DFT results

1. clean Ru(0001), (1,3-cyclohexadiene)(p-cymene)ruthenium adsorbed on a full inhibitor layer of butanethiol (bound by BuSH → C4H9S* + ½ H2; 5.7 per nm²), 1.57 nm² cell: transition-state theory on optB88-vdW//r²SCAN+rVV10 (remark: not checked against measurements; with estimated vibrations) log10(k_des/s⁻¹) for molecular desorption at 150 °C 9.6, log10(k_des/s⁻¹) for molecular desorption at 250 °C 11.4, log10(k_des/s⁻¹) for molecular desorption at 350 °C 12.6
2. clean Cu(111), tricarbonyl(trimethylenemethane)ruthenium adsorbed on a full inhibitor layer of pyridine (bound by pyridine → C5H4N* + ½ H2; 4.7 per nm²), 1.48 nm² cell: transition-state theory on optB88-vdW//r²SCAN+rVV10 (remark: not checked against measurements; with estimated vibrations) log10(k_des/s⁻¹) for molecular desorption at 150 °C 11.6, log10(k_des/s⁻¹) for molecular desorption at 250 °C 12.7
3. amorphous SiO2 with 4.1 OH per nm², bis(ethylcyclopentadienyl)ruthenium adsorbed on a full inhibitor layer of pivalic acid (bound by tBuCOOH + OH* → C5H9O2* + H2O; 2.8 per nm²), 1.45 nm² cell: transition-state theory on HSE06-D3(BJ)//r²SCAN+rVV10 (remark: not checked against measurements; one patch of a glass that a learned potential made; the slab has a lower form; with estimated vibrations) log10(k_des/s⁻¹) for molecular desorption at 150 °C 11.8
4. a-Si3N4 slab terminated by NH2 (4.3 nm⁻²) and NH (4.3 nm⁻²), H2 adsorbed on a full inhibitor layer of trichloro(propyl)silane (bound by Si(nPr)Cl3 + H* → SiC3H7Cl2* + HCl; 2.6 per nm²), 1.16 nm² cell: transition-state theory on rev-vdW-DF2//r²SCAN+rVV10 (remark: r2SCAN+rVV10 missed its lab check on layers' densities and losses; one patch of a glass that a learned potential made; the slab has a lower form) log10(k_des/s⁻¹) for molecular desorption at 350 °C 13.0, log10(k_des/s⁻¹) for molecular desorption at 450 °C 12.9
5. clean TiN(100) surface, (2,4-dimethylpentadienyl)(ethylcyclopentadienyl)ruthenium adsorbed on a full inhibitor layer of butylphosphonic acid (bound by BuPO3H2 → PC4H10O3* + ½ H2; 5.6 per nm²), less one molecule per cell,, 1.78 nm² cell: transition-state theory on optB88-vdW//r²SCAN+rVV10 (remark: not checked against measurements; with estimated vibrations) log10(k_des/s⁻¹) for molecular desorption at 150 °C 9.2, log10(k_des/s⁻¹) for molecular desorption at 250 °C 11.1, log10(k_des/s⁻¹) for molecular desorption at 350 °C 12.3
6. H-terminated Si(100)-(2×1), one H per surface dimer atom, BCl3 adsorbed, 1.18 nm² cell: transition-state theory on HSE06-D3(BJ)//r²SCAN+rVV10 (remark: not checked against measurements) log10(k_des/s⁻¹) for molecular desorption at 150 °C 12.4, log10(k_des/s⁻¹) for molecular desorption at 250 °C 13.0
7. clean W(110), trichloro(cyclopentadienyl)hafnium adsorbed on a full inhibitor layer of bis(dimethylamino)dimethylsilane (bound by SiMe2(NMe2)2 → SiC4H12N* + C2H6N*; 1.3 per nm²), 1.48 nm² cell: transition-state theory on r²SCAN+rVV10 (remark: not checked against measurements; with estimated vibrations) log10(k_des/s⁻¹) for molecular desorption at 150 °C 12.3
8. HfO2(-111) (monoclinic, chlorinated, terminal Cl 2.3/nm², bridging Cl 6.9/nm²), MoCl5 adsorbed, 1.31 nm² cell: transition-state theory on rev-vdW-DF2//r²SCAN+rVV10 (remark: not checked against measurements; includes the strain of a crowded layer) log10(k_des/s⁻¹) for molecular desorption at 150 °C 12.8
9. OH-terminated amorphous Al2O3 (7.2 OH nm⁻²), MoCl5 adsorbed on a full inhibitor layer of butylphosphonic acid (bound by BuPO3H2 + OH* → PC4H10O3* + H2O; 5.4 per nm²), 1.11 nm² cell: transition-state theory on r²SCAN+rVV10 (remark: not checked against measurements; one patch of a glass that a learned potential made; the reference layer relaxed to a lower form; the slab has a lower form; with estimated vibrations) log10(k_des/s⁻¹) for molecular desorption at 250 °C 12.9